crystal	space group	theory	remark	ΔH_f [eV atom⁻¹]	expt.
IrIn3	Cmcm	optB88-vdW	doubtful: it includes the strain energy of another functional's geometry	-0.1	-
karrooite (magnesium dititanate)	Cmcm	DFT (r2SCAN)	-	-3.3	formation enthalpy -2509.3 kJ/mol (298 K, solution calorimetry)